formula & symmetry & system & method & remark & result \\
\hline
β-molybdenum diboride & - & Cd substituting for Mo, substitution level 1/8 & PBEsol & - & density of electronic states g(E) within roughly 0.4 eV on either side of the Fermi level 0.253 states/eV per atom \\
(10$\bar{1}$1) Co$_{5}$Ge$_{3}$ surface & P6$_{3}$/mcm, hexagonal & film thickness 5.6 Å & PBEsol+DMFT & - & computed VBM–CBM gap 0.00 eV \\
AsCsPb & R3m, rhombohedral & - & HSE06 & - & unit-cell parameter a 7.587 Å; lattice constant b 4.380 Å; unit cell dimension c 7.338 Å; mass per unit volume 6.021 g cm⁻³; ⟨d$_{NN}$⟩ 3.064 Å; lattice angle β of the conventional cell 110.2 degrees \\
Ir$_{3}$Y$_{5}$ & Cc, monoclinic & Lu substituting for Y (5-fold site), substitution level 1/20 & SOGGA11 & doubtful: it includes the strain energy of another functional's geometry & ΔE$_{sub}$ -0.06 eV \\
Au$_{2}$Ba$_{2}$O$_{8}$Sr$_{3}$ & Fmm2, orthorhombic & - & SevenNet-l3i5+D3(BJ) (machine-learned potential) & - & formation energy per atom -2.03 eV per atom \\
(010) Cd$_{2}$Mg$_{2}$STe$_{3}$ surface & Cm, monoclinic & film thickness 6.7 Å & HSE06 & - & electron affinity 3.30 eV \\
alpha-niobium hemicarbide & Pnma, orthorhombic & - & PBEsol & - & unit-cell parameter a 10.87 Å; lattice constant b 3.073 Å; unit cell dimension c 4.948 Å \\
Sc4HfN5 & Immm & - & PET-OMAD-S (machine-learned potential) & - & compression modulus 204 GPa \\
V2Se3 & P-1 & (010) surface, 13.2 Å film & HSEsol & not the ground state; doubtful: this k-mesh is coarse for a metal & electron affinity 5.16 eV \\
CCuMnY$_{2}$ & P4/mmm, tetragonal & neutral Cu-on-Mn antisite, 30 atoms per supercell & r2SCAN+rVV10 & not the ground state & density of electronic states g(E) within roughly 0.4 eV on either side of the Fermi level 0.519 states/eV per atom; spin polarization around the Fermi energy -3.77 %; net spin magnetization integrated over the cell 12.96 μB; largest on-site spin moment 3.049 μB \\
A15 Mo3Si & Pm-3n & Fe substituting for Si, 1 in 8 & HSE12 & - & density of electronic states g(E) within roughly 0.4 eV on either side of the Fermi level 0.367 states/eV per atom; spin polarization around the Fermi energy -4.44 %; net spin magnetization integrated over the cell 3.604 μB; largest on-site spin moment 3.475 μB \\
AgAsGa$_{2}$Se$_{2}$ & I$\bar{4}$m2, tetragonal & - & PBEsol & - & lowest zone-centre optic mode frequency (negative when imaginary) 35.05 cm⁻¹ \\
Ni$_{4}$Si$_{4}$Ti$_{3}$ & C2/m, monoclinic & neutral missing Si atom (9-fold site), 33-atom simulation cell, with respect to the elemental phases & r2SCAN & - & E$_{form}$ 3.52 eV \\
Cd$_{7}$SeTe$_{7}$Zn & Cm, monoclinic & Sb substituting for Te (site 3 of 7), substitution level 1/21 & PET-OMat-S (machine-learned potential) & - & ΔE$_{sub}$ 1.42 eV \\
SrMg2Pt & R3m & Au substituting for Pt, 1 in 8 & r2SCAN & - & ΔE$_{sub}$ 0.58 eV \\
RuPt12Pd3 & P4/mmm & Cu substituting for Pt (site 3 of 5), 1 in 24 & PBEsol & - & density of electronic states g(E) within roughly 0.4 eV on either side of the Fermi level 1.418 states/eV per atom \\
Hf$_{2}$S$_{5}$SeTi & - & Sb substituting for Hf (next to 6 S) in a sheet, with 25% antimony & sX-LDA & - & computed occupied-unoccupied gap 0.000 eV \\
SbScTe & I4/mmm, tetragonal & neutral missing Sb atom, 30 atoms per supercell & r2SCAN & - & avg. 1NN radial relaxation around the defect (+ outward, − inward) -0.203 Å; displacement d$_{max}$ of the most displaced host atom 0.595 Å \\
Cu$_{5}$Sn & F$\bar{4}$3m, cubic & Cd substituting for Sn, substitution level 1/4 & r2SCAN & - & density of electronic states g(E) within roughly 0.4 eV on either side of the Fermi level 0.363 states/eV per atom \\
As$_{2}$Ga$_{2}$In$_{3}$Sb$_{3}$ & R3m, rhombohedral & - & PBEsol & - & formation energy per atom -0.12 eV per atom \\
F$_{6}$GaNb & Fm$\bar{3}$m, cubic & - & LDA & doubtful & electron effective mass m* 3.93 m_0 \\
Sn2GeSi & P-3m1 & neutral Si vacancy, 32-atom cell & HSE06 & - & density of electronic states g(E) within roughly 0.4 eV on either side of the Fermi level 0.237 states/eV per atom \\
(110) Cr$_{2}$N$_{2}$TiW surface & P4mm, tetragonal & film thickness 6.2 Å & HSE12+SOC & - & work function Φ 3.91 eV \\
CoLa$_{4}$Sb$_{2}$ & Cmmm, orthorhombic & - & BEEF-vdW & - & formation energy per atom -0.69 eV per atom \\
Br$_{5}$Cs$_{2}$LiNa$_{2}$ & C2/m, monoclinic & - & r2SCAN & doubtful & reciprocal of the direction-averaged inverse hole effective mass 3.240 m_0 \\
Co$_{3}$Ga$_{2}$Sn$_{2}$ & C2/m, monoclinic & - & PBEsol & doubtful: it relaxed to a cell whose proportions differ from the given one's by over 8% & density of electronic states g(E) within roughly 0.4 eV on either side of the Fermi level 0.600 states/eV per atom; spin polarization around the Fermi energy -3.76 %; largest on-site spin moment 0.393 μB \\
(10$\bar{1}$0) BaRuY$_{3}$ surface & P6$_{3}$/mmc, hexagonal & film thickness 6.7 Å & PBEsol & - & surface energy σ 0.62 J m⁻² \\
Al$_{2}$RhRu$_{3}$Ti$_{2}$ & Pmm2, orthorhombic & Fe substituting for Ru (next to 2 Al, 2 Rh, 4 Ru and 6 Ti), substitution level 1/12 & r2SCAN & - & density of electronic states g(E) within roughly 0.4 eV on either side of the Fermi level 0.346 states/eV per atom \\
AuCZr$_{2}$ & P2$_{1}$/m, monoclinic & neutral missing Au atom, 32-atom simulation cell, with respect to the elemental phases & vdW-DF3-opt1 & doubtful: it includes the strain energy of another functional's geometry & E$_{form}$ 2.22 eV \\
hafnium triselenide (HfSe$_{3}$) & P2$_{1}$/m, monoclinic & Mg substituting for Se (site 3 of 3), substitution level 1/24 & r2SCAN+rVV10 & - & unit-cell parameter a 5.346 Å; lattice constant b 3.692 Å; unit cell dimension c 9.440 Å; doped-site bond distance d$_{avg}$, averaged over the 4 nearest neighbours 2.756 Å; volumetric strain based on volume per atom -2.240 % \\
YWB4 & Pbam & (010) surface, 5.8 Å film & r2SCAN & - & ⟨d$_{NN}$⟩ 1.930 Å; z$_{max}$ − z$_{min}$ of the slab's atomic positions 4.149 Å; shortest interatomic contact 1.676 Å \\
ordered In$_{0.4}$Al$_{0.6}$As & Cm, monoclinic & - & mBEEF & doubtful: it includes the strain energy of another functional's geometry & formation energy per atom -0.52 eV per atom \\